Simulation summary

We ran rev-vdW-DF2 on the HF(a) → F(a) + H(a) dissociation step on the Co/Si-terminated CoSi2(110) facet and found that its F-H bond length in the transition state (breaking bond) is 1.15 angstrom, its abs(ν_imag) at the TS, rigid slab is 776 cm-1, its net Bader charge of the adsorbate at the transition state is -0.37 e and its ZPVE correction to the forward barrier height is -0.12 eV.